DFT results

| Formula | Case | Functional | Remark | Result |
|---|---|---|---|---|
| gas-phase insertion pathway from MoO2I2 + SiH2 to MoO2(SiH2I)I | - | ωB97M-V on a saddle from the learned potential OrbMol-v2 | not checked against measurements; DFT didn't confirm this saddle | relative electronic energy of the singlet TS for step 2 of 2 (separated reactants taken as zero) -184.2 kJ mol⁻¹ |
| gas-phase insertion pathway from HfCl4 + SiF2 to Hf(SiClF2)Cl3 | - | r2SCAN-D4 on a saddle from the learned potential OrbMol-v2 | not checked against measurements; DFT didn't confirm this saddle | relative electronic energy of the singlet TS for step 2 of 2 (separated reactants taken as zero) -44.9 kJ mol⁻¹ |
| gas-phase reaction between GeCl2 and CH3 yielding GeCl and CH3Cl by abstraction | - | PBE0-D3(BJ) on a saddle from the learned potential OrbMol-v2 | not checked against measurements; DFT didn't confirm this saddle | electronic energy of the doublet transition state relative to the separated reactants 63.9 kJ mol⁻¹ |
| the gas-phase silylation RhCl3 + SiH4 → Rh(SiH3)Cl2 + HCl | - | ωB97M-V on a saddle from the learned potential OrbMol-v2 | not checked against measurements; DFT didn't confirm this saddle; a ground state's spin is unsure | relative electronic energy of the singlet TS for step 1 of 2 (separated reactants taken as zero) -66.8 kJ mol⁻¹; relative electronic energy of the singlet TS for step 2 of 2 (separated reactants taken as zero) -87.9 kJ mol⁻¹ |
| gas-phase abstraction MoH2Cp2 + H → MoHCp2 + H2 | - | r2SCAN-D4 on a saddle from the learned potential OrbMol-v2 | not checked against measurements; DFT didn't confirm this saddle | electronic energy of the doublet transition state relative to the separated reactants -33.8 kJ mol⁻¹ |
| gas-phase oxidative addition Ru(cymene) + SiH4 → RuH(cymene)(SiH3) | cymene: p-cymene | PW6B95-D3(BJ) on a saddle from the learned potential OrbMol-v2 | not checked against measurements; DFT didn't confirm this saddle | electronic energy of the singlet transition state relative to the separated reactants 33.9 kJ mol⁻¹ |
| gas-phase insertion pathway from Al(CH3)2Cl + SiF2 to Al(SiClF2)(CH3)2 | - | r2SCAN-D4 on a saddle from the learned potential OrbMol-v2 | not checked against measurements; DFT didn't confirm this saddle | relative electronic energy of the singlet TS for step 2 of 2 (separated reactants taken as zero) -81.6 kJ mol⁻¹ |
| homogeneous gas reaction of RuOF4 with CO yielding RuF4 and CO2 by transfer of an oxygen atom | - | PW6B95-D3(BJ) on a saddle from the learned potential OrbMol-v2 | not checked against measurements; DFT didn't confirm this saddle | electronic energy of the singlet transition state relative to the separated reactants 109.0 kJ mol⁻¹; transition-state electronic energy relative to the separated reactants (quintet path) 159.4 kJ/mol |
| the gas-phase protolysis TaI5 + HCOOH → Ta(HCOO)I4 + HI | - | r2SCAN-D4 on a saddle from the learned potential OrbMol-v2 | not checked against measurements; DFT didn't confirm this saddle | electronic energy of the singlet transition state relative to the separated reactants -13.9 kJ mol⁻¹ |
| reaction MoOF4(g) + Si2H6(g) → MoO(SiH3)F3(g) + SiH3F(g) | - | PW6B95-D3(BJ) on a saddle from the learned potential OrbMol-v2 | not checked against measurements; DFT didn't confirm this saddle | electronic energy of the singlet transition state relative to the separated reactants 110.1 kJ mol⁻¹ |
| formation of CuH(OH)Cl from CuCl and H2O by gas-phase oxidative addition | - | PW6B95-D3(BJ) on a saddle from the learned potential OrbMol-v2 | not checked against measurements; DFT didn't confirm this saddle | electronic energy of the singlet transition state relative to the separated reactants 128.7 kJ mol⁻¹ |
| gas-phase ligand exchange IrCp(CO)2 + AlCl3 → IrCl(CO)2 + AlCpCl2 | - | PW6B95-D3(BJ) on a saddle from the learned potential OrbMol-v2 | not checked against measurements; DFT didn't confirm this saddle | relative electronic energy of the singlet TS for step 1 of 2 (separated reactants taken as zero) 32.8 kJ mol⁻¹ |